A neutral missing Al atom (VAl) (site 2 of 3) in Al$_2$O$_3$ (alumina) (No. 148) (40-atom cell, O-rich) was studied in LDA, where its E$_f$ equals 5.02 eV.

Within r²SCAN, a neutral Si vacancy (next to 4 Hf, 2 Pt and 4 Si) in HfPtSi2 (Pmc21) (32-atom cell, from the pure elements) is found to have an E$_f$ of 2.04 eV.

Within r2SCAN+rVV10, a neutral N vacancy (site 1 of 2) in ScAlN2 (Pna21) (32-atom cell, from the pure elements) (remark: doubtful: it includes the strain energy of another functional's geometry) is found to have an E$_f$ of 5.00 eV.

Neutral antisite Sn on the Pb sublattice (SnPb) (12-fold site) in lead tin titanium oxide Pb$_2$SnTiO$_6$ (No. 99) (30-atom cell, from the pure elements) was studied in revTPSS (remark: doubtful: it includes the strain energy of another functional's geometry), where its E$_f$ equals 0.29 eV.

Within PET-OMAD-S (machine-learned potential), a neutral N vacancy (next to 1 Al and 3 Ga) in GaAl3N3P (P3m1) (32-atom cell, from the pure elements) is found to have an E$_f$ of 3.17 eV.

Within WC, a neutral missing As atom (VAs) in zinc-blende gallium arsenide (32-atom cell, Ga-rich) is found to have an E$_f$ of 2.66 eV.

Neutral antisite S on the Se sublattice (SSe) (site 2 of 2) in ordered CdS$_{0.5}$Se$_{0.5}$ (No. 160) (32-atom cell, from the pure elements) was studied in GGA-PBEsol, where its E$_f$ equals -0.13 eV.

A neutral missing Ga atom (VGa) (next to 3 P and 1 Sb) in InGa$_2$PSb$_2$ (No. 156) (24-atom cell, from the pure elements) was studied in GGA-PBE (remark: doubtful), where its E$_f$ equals 1.43 eV.

Within rev-vdW-DF2, a neutral Al-on-P antisite in wurtzite AlP (P63mc) (36-atom cell, Al-rich) (remark: doubtful: it includes the strain energy of another functional's geometry) is found to have an E$_f$ of 2.94 eV.

Within GGA-PBEsol, neutral H at an interstitial site (H$_{i}$) in PbTiO$_3$ (lead titanate) (No. 99) (30-atom cell, from the pure elements) (remark: doubtful: it includes the strain energy of another functional's geometry) is found to have an E$_f$ of 1.38 eV.

A neutral native Sb interstitial (Sb$_{i}$) in BiSb$_3$Te$_6$ (No. 8) (30-atom cell, from the pure elements) was studied in PBE+D3(BJ), where its E$_f$ equals 1.50 eV.

A neutral Ni vacancy in NiCo2S4 (I41/amd) (28-atom cell, from the pure elements) was studied in PET-OMat-S (machine-learned potential), where its E$_f$ equals 1.53 eV.

Within PBEsol+D3, a neutral N vacancy (site 4 of 4) in MgZnSi2N4 (Pc) (32-atom cell, from the pure elements) (remark: doubtful: it includes the strain energy of another functional's geometry) is found to have an E$_f$ of 5.40 eV.

A neutral K antisite on the Rb site in RbKH2 (R-3m, rhombohedral) (28-atom supercell, referenced to the pure elements) was studied in PET-OMat-S (machine-learned potential), where its E$_f$ equals -0.07 eV.

Within MACE-MPA-0 (machine-learned potential), a neutral missing N atom (VN) (site 8 of 8) in ordered Si$_{2.5}$Ge$_{0.5}$N$_4$ (No. 6) (28-atom cell, from the pure elements) is found to have an E$_f$ of 4.84 eV.

A neutral native Cu interstitial (Cu$_{i}$) in calcium lanthanum copper germanide CaLaCu$_4$Ge$_4$ (No. 12) (30-atom cell, from the pure elements) was studied in GGA-PBE, where its E$_f$ equals 1.57 eV.

Within MACE-MPA-0+D3(BJ) (machine-learned potential), a neutral Al vacancy in LaYAl2O6 (R32) (40-atom cell, from the pure elements) is found to have an E$_f$ of 11.75 eV.

Neutral antisite Sb on the Se sublattice (SbSe) (6-fold site) in rhombohedral antimony selenide (35-atom cell, Se-rich) was studied in SevenNet-l3i5 (machine-learned potential) (remark: doubtful: it includes the strain energy of another functional's geometry), where its E$_f$ equals 1.85 eV.

Within r2SCAN+D3(BJ), a neutral Al vacancy (4-fold site) in Al4SnO8 (C2/m) (39-atom cell, from the pure elements) is found to have an E$_f$ of 13.11 eV.

Within GGA-PBE, a neutral H interstitial in Al2PAs (P-4m2) (32-atom cell, from the pure elements) (remark: doubtful: it includes the strain energy of another functional's geometry) is found to have an E$_f$ of 2.10 eV.

Neutral Cu at an interstitial site (Cu$_{i}$) in lanthanum yttrium niobium oxide LaYNb$_2$O$_8$ (No. 5) (24-atom cell, from the pure elements) was studied in PET-OMat-S (machine-learned potential), where its E$_f$ equals 3.12 eV.

Within AM05, a neutral H interstitial in LiBeAs (P4/nmm) (48-atom cell, from the pure elements) (remark: doubtful: it includes the strain energy of another functional's geometry) is found to have an E$_f$ of 1.61 eV.

Within MACE-MPA-0 (machine-learned potential), a neutral Mg vacancy in a sheet of MgCdCl4 (24-atom cell, from the pure elements) is found to have an E$_f$ of 6.51 eV.

Within rev-vdW-DF2, a neutral W vacancy (next to 3 S and 3 Te) in W2SSeTe2 (P3m1) (24-atom cell, from the pure elements) is found to have an E$_f$ of 3.13 eV.